With hybrid DFT (HSE06), we obtain for beta-cristobalite silica (I-42d) (+1.6% equibiaxial strain in (001)) an out-of-plane strain ε_⊥ for the (001) orientation of -0.658 %.
Calculations on NH4At (Imm2) (+2% equibiaxial strain in (001)) with DFT (r2SCAN) yield an out-of-plane strain ε_⊥ for the (001) orientation of -1.785 %.
Calculations on WCo3Al2 (P4/mmm) (+0.75% equibiaxial strain in (001)) with DFT (r2SCAN) yield an out-of-plane strain ε_⊥ for the (001) orientation of -0.610 %.
With DFT (r2SCAN), we obtain for LaCo2B2 (I4/mmm) (-3% biaxial strain in the (001) plane) an out-of-plane strain ε_⊥ for the (001) orientation of 2.930 %.
Calculations on TmBi2O4Br (P4/mmm) (-0.75% equibiaxial strain in (001)) with DFT (PBEsol) yield an out-of-plane strain ε_⊥ for the (001) orientation of 0.623 %.
Calculations on SnSiO4 (I-4) (+3% equibiaxial strain in (001)) with hybrid DFT (HSE06) yield an out-of-plane strain ε_⊥ for the (001) orientation of -2.280 %.
With DFT (r2SCAN), we obtain for NiPtCu8 (P4/m) (+0.8% equibiaxial strain in (001)) an out-of-plane strain ε_⊥ for the (001) orientation of -1.174 %.
Calculations on Mg2PbSiSb4 (I-4) (+0.8% equibiaxial strain in (001)) with DFT (r2SCAN) yield an out-of-plane strain ε_⊥ for the (001) orientation of -0.991 %.
Calculations on SrLa2S2F4 (I4/mmm) (+1% equibiaxial strain in (001)) with hybrid DFT (HSE06) yield an out-of-plane strain ε_⊥ for the (001) orientation of -0.879 %.
With DFT (r2SCAN), we obtain for Mg2YSi2 (P4/mmm) (+1.6% equibiaxial strain in (001)) an out-of-plane strain ε_⊥ for the (001) orientation of -0.449 %.
Calculations on TiGeO4 (I-4m2) (+1% biaxial strain in the (001) plane) with DFT (r2SCAN) yield an out-of-plane strain ε_⊥ for the (001) orientation of -1.114 %.
With DFT (r2SCAN), we obtain for t-hafnia (-2.4% equibiaxial strain in (001)) an out-of-plane strain ε_⊥ for the (001) orientation of 1.201 %.
Calculations on Ba2HfSe4 (I4/mmm) (+1% equibiaxial strain in (001)) with hybrid DFT (HSE06) yield an out-of-plane strain ε_⊥ for the (001) orientation of -0.559 %.
Calculations on HfPd6Zn (P4/mmm) (-0.75% equibiaxial strain in (001)) with DFT (r2SCAN) yield an out-of-plane strain ε_⊥ for the (001) orientation of 1.128 %.
Calculations on Cd2HfO4 (C2/m) (+2.25% equibiaxial strain in (001)) with hybrid DFT (HSE06) yield an out-of-plane strain ε_⊥ for the (001) orientation of -0.103 %.
Calculations on palladium selenite (P21/m) (-0.8% equibiaxial strain in (001)) with r2SCAN+rVV10 (remark: doubtful: the result may have an error that comes from the set-up or the analysis) yield an out-of-plane strain ε_⊥ for the (001) orientation of 1.419 %.